Simulation summary

1. Ga(C2H5)3 + CH3OH → Ga(C2H5)2(CH3O) + C2H6 (gas-phase protonolysis): PW6B95-D3(BJ)//ωB97X-D3(BJ) ΔH of reaction at 298 K -96.7 kJ/mol
2. gas-phase reaction AlMe2(NEtMe) → AlHMe2 + MeN=CHMe: r2SCAN-D4//PBE0-D3(BJ) (remark: not checked against measurements) enthalpy change of the reaction at 298 K 169.2 kJ/mol
3. the gas-phase reaction Zr(OEt)4 → ZrH(OEt)3 + MeCHO: PBE0-D3(BJ) (remark: not checked against measurements) enthalpy change of the reaction at 298 K 233.2 kJ/mol, molar reaction entropy Δ_rS_m at 298 K and 1 bar 185 J/(mol K)
4. gas-phase reaction Mg(hfac)2 + H2O → Mg(OH)(hfac) + Hhfac, hfac: hexafluoroacetylacetonato: r2SCAN-D4//PBE0-D3(BJ) (remark: not checked against measurements) enthalpy change of the reaction at 298 K 160.2 kJ/mol
5. gas-phase reaction Hf(NHMe)4 → HfH(NHMe)3 + HN=CH2: ωB97M(2)//PBE0-D3(BJ) (remark: not checked against measurements) enthalpy change of the reaction at 298 K 203.7 kJ/mol
6. gas-phase reaction Al(CH3CH(CH2)CH3)2(Me-amd) → Al(CH3CH(CH2)CH3)2 + Me-amd, Me-amd: N,N'-dimethylacetamidinate: r2SCAN+rVV10//PBE0-D3(BJ) (remark: not checked against measurements) molar reaction enthalpy at 298 K 477.8 kJ/mol
7. gas-phase reaction cyclo[CH(SiI3)CHCHCHCH] → cyclo[CHCHCHCHCHI] + SiI2: ωB97M(2)//PBE0-D3(BJ) (remark: not checked against measurements) molar reaction enthalpy at 298 K 281.3 kJ/mol
8. gas-phase reaction InCl3 + HF → InFCl2 + HCl: ωB97M-V//PBE0-D3(BJ) (remark: not checked against measurements) enthalpy change of the reaction at 298 K 53.4 kJ/mol, reaction Gibbs free energy at 298 K and 1 bar 49 kJ/mol, reaction Gibbs free energy at 500 K and 1 bar 47 kJ/mol, reaction Gibbs free energy at 700 K and 1 bar 44 kJ/mol
9. the gas-phase reaction Al(CH2CHCH2)I2 → AlHI2 + CH2CCH2: r2SCAN+rVV10//PBE0-D3(BJ) (remark: not checked against measurements) molar reaction enthalpy at 298 K 175.5 kJ/mol
10. gas-phase oxidative addition Rh(C2H4)(acac) + SiH4 → RhH(C2H4)(SiH3)(acac), acac: acetylacetonate: PW6B95-D3(BJ)//ωB97X-D3(BJ) (remark: the same calculation in ωB97M-V missed its lab check on transition metals' reaction enthalpies; the bond is only partly broken in the product) ΔH of reaction at 298 K -145.0 kJ/mol
11. gas-phase reaction Si(NMe2)3(NiPr2) → SiH(NMe2)3 + iPrN=CMe2: r2SCAN-D4//PBE0-D3(BJ) (remark: not checked against measurements) enthalpy change of the reaction at 298 K 114.2 kJ/mol
12. metathesis reaction MoO2Br2 + Si2H6 → MoH(O)2Br + SiH3SiH2Br in the gas phase: PBE0-D3(BJ)//ωB97X-D3(BJ) (remark: not checked against measurements) ΔH of reaction at 298 K 51.2 kJ/mol